First-principles data

At the DFT-r2SCAN level, a nanosheet of ReSSe shows a N(E) within ~0.2 eV of E$_F$ of 0.703 states/eV per atom.
At the DFT-PBEsol level, Pt$_6$GeTa in P4/mmm (under an applied pressure of 1.5 GPa) shows a N(E) within ~0.2 eV of E$_F$ of 0.575 states/eV per atom.
According to DFT-r2SCAN, HfNb$_2$N$_3$ in P$\bar{3}$m1 has a N(E) within ~0.2 eV of E$_F$ of 0.399 states/eV per atom.
According to DFT-PBEsol, WO in Pm-3m has a N(E) within ~0.2 eV of E$_F$ of 0.780 states/eV per atom, an isotropic shear modulus μ (Hill approximation) of 119.7 GPa, an E$_{VRH}$ of 320.2 GPa, a C11 of 595.3 GPa, a C12 of 197.1 GPa and a C44 of 83.99 GPa.
According to DFT-PBEsol, TaRe2Mo2P5 in Amm2 has a N(E) within ~0.2 eV of E$_F$ of 0.513 states/eV per atom.
At the WC level, HfZn3 in Pm-3m shows a N(E) within ~0.2 eV of E$_F$ of 0.603 states/eV per atom and an avg. Fermi velocity v$_F$ of 4.751 10⁵ m/s.
According to DFT (LDA), Pt$_2$Al$_3$ in P$\bar{3}$m1 (under an applied pressure of 8 GPa) has a N(E) within ~0.2 eV of E$_F$ of 0.165 states/eV per atom.
At the DFT-PBE level, NbOTe in Cmmm (constrained to the NbOSe lattice) shows a N(E) within ~0.2 eV of E$_F$ of 0.524 states/eV per atom.
According to DFT-PBE, TiCoCu2 in Pmmm has a N(E) within ~0.2 eV of E$_F$ of 0.617 states/eV per atom, an avg. Fermi velocity v$_F$ of 3.176 10⁵ m/s, a spin polarization around the Fermi energy of -19.21 % and a maximum site-projected spin moment of 0.618 Bohr magnetons.
According to DFT-r2SCAN, CoNiCu$_2$ in Pmm2 (under uniaxial strain of +0.5% in the [001] direction) has a N(E) within ~0.2 eV of E$_F$ of 0.667 states/eV per atom, an avg. Fermi velocity v$_F$ of 3.708 10⁵ m/s, a spin polarization around the Fermi energy of -48.64 % and a maximum site-projected spin moment of 1.973 Bohr magnetons.
At the DFT-PBEsol level, HfWCoSi$_2$ in I$\bar{4}$m2 (-1.5% equibiaxial strain in (001)) shows a N(E) within ~0.2 eV of E$_F$ of 0.818 states/eV per atom, a spin polarization around the Fermi energy of -33.89 %, a maximum site-projected spin moment of 0.847 Bohr magnetons, a strain energy per atom of 5.006 meV/atom and a ⟨σ$_∥$⟩ (tension positive) of -3.837 GPa.
According to PBE+D2, LiMnC$_2$O$_6$ in R32 has a N(E) within ~0.2 eV of E$_F$ of 0.476 states/eV per atom, a spin polarization around the Fermi energy of 100 % and a maximum site-projected spin moment of 3.542 Bohr magnetons.
At the MS2 level, TaTi$_2$RuSi$_4$ in Pmmm shows a N(E) within ~0.2 eV of E$_F$ of 0.540 states/eV per atom.
At the revPBE level, HfTaNb2Si4 in Pmmm (at 20 GPa) shows a N(E) within ~0.2 eV of E$_F$ of 0.430 states/eV per atom.
According to DFT (LDA), NiSi$_2$ in Fm$\bar{3}$m (-1.5% equibiaxial strain in (001)) has a N(E) within ~0.2 eV of E$_F$ of 0.287 states/eV per atom, an avg. Fermi velocity v$_F$ of 6.492 10⁵ m/s, a strain energy per atom of 2.602 meV/atom and a ⟨σ$_∥$⟩ (tension positive) of -2.594 GPa.
At the SCAN level, Sr2NbWO6 in P4/m (at 8 GPa) shows a N(E) within ~0.2 eV of E$_F$ of 0.233 states/eV per atom.